crystal, system, method, remark, result
gaseous ScH(NMe2)2, name: bis(dimethylamido)hydridoscandium, binary-encounter-Bethe (BEB) theory on Hartree-Fock orbitals with an ωB97M-V threshold, not checked against measurements, total electron-impact ionization cross section at 8 eV 0.000495 Å²; total electron-impact ionization cross section at 10 eV 0.508 Å²; total electron-impact ionization cross section at 12 eV 1.50 Å²; total electron-impact ionization cross section at 15 eV 3.46 Å²; total electron-impact ionization cross section at 20 eV 7.64 Å²; total electron-impact ionization cross section at 30 eV 13.7 Å²
gaseous Ge(dmamp)2, name: bis(1-dimethylamino-2-methyl-2-propoxo)germanium, binary-encounter-Bethe (BEB) theory on G0W0 levels//ωB97X-D3(BJ), not checked against measurements, total electron-impact ionization cross section at 8 eV 0.161 Å²; total electron-impact ionization cross section at 10 eV 1.04 Å²; total electron-impact ionization cross section at 12 eV 2.75 Å²; total electron-impact ionization cross section at 15 eV 7.48 Å²; total electron-impact ionization cross section at 20 eV 18.1 Å²; total electron-impact ionization cross section at 30 eV 33.4 Å²
gaseous In(MeCp)Me2, name: dimethyl(methylcyclopentadienyl)indium, binary-encounter-Bethe (BEB) theory on G0W0 levels//ωB97X-D3(BJ), not checked against measurements, total electron-impact ionization cross section at 8 eV 0.0385 Å²; total electron-impact ionization cross section at 10 eV 1.03 Å²; total electron-impact ionization cross section at 12 eV 2.29 Å²; total electron-impact ionization cross section at 15 eV 5.26 Å²; total electron-impact ionization cross section at 20 eV 11.1 Å²; total electron-impact ionization cross section at 30 eV 19.4 Å²
gaseous InH2, name: indium dihydride, binary-encounter-Bethe (BEB) theory on G0W0 levels//ωB97X-D3(BJ), not checked against measurements, total electron-impact ionization cross section at 8 eV 0.0615 Å²; total electron-impact ionization cross section at 10 eV 0.431 Å²; total electron-impact ionization cross section at 12 eV 0.967 Å²; total electron-impact ionization cross section at 15 eV 1.85 Å²; total electron-impact ionization cross section at 20 eV 3.12 Å²; total electron-impact ionization cross section at 30 eV 4.56 Å²
gaseous MoO(OMe), name: methoxooxomolybdenum, binary-encounter-Bethe (BEB) theory on G0W0 levels//ωB97X-D3(BJ), not checked against measurements, total electron-impact ionization cross section at 8 eV 0.00934 Å²; total electron-impact ionization cross section at 10 eV 0.343 Å²; total electron-impact ionization cross section at 12 eV 0.888 Å²; total electron-impact ionization cross section at 15 eV 2.28 Å²; total electron-impact ionization cross section at 20 eV 4.75 Å²; total electron-impact ionization cross section at 30 eV 8.13 Å²
gaseous In(NMe2)3, name: tris(dimethylamido)indium, binary-encounter-Bethe (BEB) theory on G0W0 levels//ωB97X-D3(BJ), not checked against measurements, total electron-impact ionization cross section at 8 eV 0.0971 Å²; total electron-impact ionization cross section at 10 eV 1.16 Å²; total electron-impact ionization cross section at 12 eV 2.48 Å²; total electron-impact ionization cross section at 15 eV 5.31 Å²; total electron-impact ionization cross section at 20 eV 11.9 Å²; total electron-impact ionization cross section at 30 eV 21.5 Å²
gaseous HfCpBr, name: bromo(cyclopentadienyl)hafnium, binary-encounter-Bethe (BEB) theory on G0W0 levels//ωB97X-D3(BJ), not checked against measurements; a ground state's spin is unsure; spin-contaminated, total electron-impact ionization cross section at 8 eV 0.708 Å²; total electron-impact ionization cross section at 10 eV 1.67 Å²; total electron-impact ionization cross section at 12 eV 3.53 Å²; total electron-impact ionization cross section at 15 eV 6.63 Å²; total electron-impact ionization cross section at 20 eV 11.4 Å²; total electron-impact ionization cross section at 30 eV 17.5 Å²
gaseous Nb(NH2)4, name: tetraamidoniobium, binary-encounter-Bethe (BEB) theory on G0W0 levels//ωB97X-D3(BJ), not checked against measurements, total electron-impact ionization cross section at 8 eV 0.265 Å²; total electron-impact ionization cross section at 10 eV 0.897 Å²; total electron-impact ionization cross section at 12 eV 2.18 Å²; total electron-impact ionization cross section at 15 eV 4.48 Å²; total electron-impact ionization cross section at 20 eV 8.38 Å²; total electron-impact ionization cross section at 30 eV 13.4 Å²
gaseous CoCp(C4H6), name: (butadiene)(cyclopentadienyl)cobalt, binary-encounter-Bethe (BEB) theory on G0W0 levels//ωB97X-D3(BJ), not checked against measurements, total electron-impact ionization cross section at 8 eV 0.131 Å²; total electron-impact ionization cross section at 10 eV 1.00 Å²; total electron-impact ionization cross section at 12 eV 2.20 Å²; total electron-impact ionization cross section at 15 eV 4.81 Å²; total electron-impact ionization cross section at 20 eV 10.1 Å²; total electron-impact ionization cross section at 30 eV 18.0 Å²
gaseous V(NMe2)2, name: bis(dimethylamido)vanadium, binary-encounter-Bethe (BEB) theory on G0W0 levels//ωB97X-D3(BJ), not checked against measurements, total electron-impact ionization cross section at 8 eV 0.240 Å²; total electron-impact ionization cross section at 10 eV 1.29 Å²; total electron-impact ionization cross section at 12 eV 2.50 Å²; total electron-impact ionization cross section at 15 eV 4.71 Å²; total electron-impact ionization cross section at 20 eV 9.50 Å²; total electron-impact ionization cross section at 30 eV 16.2 Å²
gaseous Mo(allyl)2, name: bis(allyl)molybdenum, binary-encounter-Bethe (BEB) theory on G0W0 levels//ωB97X-D3(BJ), not checked against measurements; a ground state's spin is unsure, total electron-impact ionization cross section at 8 eV 0.519 Å²; total electron-impact ionization cross section at 10 eV 1.92 Å²; total electron-impact ionization cross section at 12 eV 3.72 Å²; total electron-impact ionization cross section at 15 eV 6.85 Å²; total electron-impact ionization cross section at 20 eV 12.1 Å²; total electron-impact ionization cross section at 30 eV 19.1 Å²
gaseous Hf(vinyl)(NMe2)3, name: tris(dimethylamido)(vinyl)hafnium, binary-encounter-Bethe (BEB) theory on Hartree-Fock orbitals with an ωB97M-V threshold, not checked against measurements, total electron-impact ionization cross section at 8 eV 0.0300 Å²; total electron-impact ionization cross section at 10 eV 0.998 Å²; total electron-impact ionization cross section at 12 eV 2.56 Å²; total electron-impact ionization cross section at 15 eV 5.50 Å²; total electron-impact ionization cross section at 20 eV 12.2 Å²; total electron-impact ionization cross section at 30 eV 22.4 Å²
gaseous PdCpH, name: (cyclopentadienyl)hydridopalladium, binary-encounter-Bethe (BEB) theory on Hartree-Fock orbitals with an ωB97M-V threshold, not checked against measurements, total electron-impact ionization cross section at 8 eV 0.0714 Å²; total electron-impact ionization cross section at 10 eV 0.810 Å²; total electron-impact ionization cross section at 12 eV 1.62 Å²; total electron-impact ionization cross section at 15 eV 3.25 Å²; total electron-impact ionization cross section at 20 eV 6.63 Å²; total electron-impact ionization cross section at 30 eV 11.6 Å²
gaseous AlCpH, name: (cyclopentadienyl)hydridoaluminium, binary-encounter-Bethe (BEB) theory on G0W0 levels//ωB97X-D3(BJ), not checked against measurements, total electron-impact ionization cross section at 8 eV 0.350 Å²; total electron-impact ionization cross section at 10 eV 1.02 Å²; total electron-impact ionization cross section at 12 eV 2.14 Å²; total electron-impact ionization cross section at 15 eV 4.11 Å²; total electron-impact ionization cross section at 20 eV 7.61 Å²; total electron-impact ionization cross section at 30 eV 12.3 Å²
gaseous CuCp(CNMe), name: (cyclopentadienyl)(methyl isocyanide)copper, binary-encounter-Bethe (BEB) theory on G0W0 levels//ωB97X-D3(BJ), not checked against measurements, total electron-impact ionization cross section at 8 eV 0.301 Å²; total electron-impact ionization cross section at 10 eV 1.11 Å²; total electron-impact ionization cross section at 12 eV 2.09 Å²; total electron-impact ionization cross section at 15 eV 4.42 Å²; total electron-impact ionization cross section at 20 eV 8.80 Å²; total electron-impact ionization cross section at 30 eV 15.5 Å²
gaseous HfCpCl, name: chloro(cyclopentadienyl)hafnium, binary-encounter-Bethe (BEB) theory on G0W0 levels//ωB97X-D3(BJ), not checked against measurements; a ground state's spin is unsure; spin-contaminated, total electron-impact ionization cross section at 8 eV 0.694 Å²; total electron-impact ionization cross section at 10 eV 1.65 Å²; total electron-impact ionization cross section at 12 eV 3.07 Å²; total electron-impact ionization cross section at 15 eV 5.87 Å²; total electron-impact ionization cross section at 20 eV 10.4 Å²; total electron-impact ionization cross section at 30 eV 16.3 Å²
gaseous HfI(NMe2)2, name: bis(dimethylamido)iodohafnium, binary-encounter-Bethe (BEB) theory on G0W0 levels//ωB97X-D3(BJ), not checked against measurements, total electron-impact ionization cross section at 8 eV 0.455 Å²; total electron-impact ionization cross section at 10 eV 1.52 Å²; total electron-impact ionization cross section at 12 eV 3.73 Å²; total electron-impact ionization cross section at 15 eV 7.34 Å²; total electron-impact ionization cross section at 20 eV 13.6 Å²; total electron-impact ionization cross section at 30 eV 21.8 Å²
gaseous Ni(C2H4)(CO)2, name: dicarbonyl(ethylene)nickel, binary-encounter-Bethe (BEB) theory on Hartree-Fock orbitals with an ωB97M-V threshold, not checked against measurements; its ionization threshold is unsure, total electron-impact ionization cross section at 8 eV 0.00531 Å²; total electron-impact ionization cross section at 10 eV 0.221 Å²; total electron-impact ionization cross section at 12 eV 0.616 Å²; total electron-impact ionization cross section at 15 eV 1.42 Å²
gaseous HfMe(NMe2)2, name: bis(dimethylamido)(methyl)hafnium, binary-encounter-Bethe (BEB) theory on G0W0 levels//ωB97X-D3(BJ), not checked against measurements, total electron-impact ionization cross section at 8 eV 0.643 Å²; total electron-impact ionization cross section at 10 eV 1.78 Å²; total electron-impact ionization cross section at 12 eV 3.28 Å²; total electron-impact ionization cross section at 15 eV 6.14 Å²; total electron-impact ionization cross section at 20 eV 12.0 Å²; total electron-impact ionization cross section at 30 eV 19.9 Å²
gaseous Ti(NH2), name: amidotitanium, binary-encounter-Bethe (BEB) theory on G0W0 levels//ωB97X-D3(BJ), not checked against measurements, total electron-impact ionization cross section at 8 eV 0.598 Å²; total electron-impact ionization cross section at 10 eV 1.52 Å²; total electron-impact ionization cross section at 12 eV 2.45 Å²; total electron-impact ionization cross section at 15 eV 3.73 Å²; total electron-impact ionization cross section at 20 eV 5.41 Å²; total electron-impact ionization cross section at 30 eV 7.25 Å²
gaseous Zn(iBu), name: isobutylzinc, binary-encounter-Bethe (BEB) theory on G0W0 levels//ωB97X-D3(BJ), not checked against measurements, total electron-impact ionization cross section at 8 eV 0.192 Å²; total electron-impact ionization cross section at 10 eV 0.592 Å²; total electron-impact ionization cross section at 12 eV 1.19 Å²; total electron-impact ionization cross section at 15 eV 2.88 Å²; total electron-impact ionization cross section at 20 eV 6.16 Å²; total electron-impact ionization cross section at 30 eV 10.8 Å²
gaseous Hf(NCO), name: (isocyanato)hafnium, binary-encounter-Bethe (BEB) theory on G0W0 levels//ωB97X-D3(BJ), not checked against measurements, total electron-impact ionization cross section at 8 eV 0.566 Å²; total electron-impact ionization cross section at 10 eV 1.79 Å²; total electron-impact ionization cross section at 12 eV 2.89 Å²; total electron-impact ionization cross section at 15 eV 4.42 Å²; total electron-impact ionization cross section at 20 eV 6.55 Å²; total electron-impact ionization cross section at 30 eV 9.07 Å²
gaseous ReI4, name: rhenium tetraiodide, binary-encounter-Bethe (BEB) theory on G0W0 levels//ωB97X-D3(BJ), not checked against measurements, total electron-impact ionization cross section at 8 eV 0.0292 Å²; total electron-impact ionization cross section at 10 eV 0.920 Å²; total electron-impact ionization cross section at 12 eV 3.75 Å²; total electron-impact ionization cross section at 15 eV 9.48 Å²; total electron-impact ionization cross section at 20 eV 16.6 Å²; total electron-impact ionization cross section at 30 eV 24.5 Å²
gaseous Nb(NtBu)(NEt2), name: (tert-butylimido)(diethylamido)niobium, binary-encounter-Bethe (BEB) theory on G0W0 levels//ωB97X-D3(BJ), not checked against measurements; a ground state's spin is unsure, total electron-impact ionization cross section at 8 eV 0.587 Å²; total electron-impact ionization cross section at 10 eV 2.00 Å²; total electron-impact ionization cross section at 12 eV 3.67 Å²; total electron-impact ionization cross section at 15 eV 7.75 Å²; total electron-impact ionization cross section at 20 eV 15.7 Å²; total electron-impact ionization cross section at 30 eV 26.5 Å²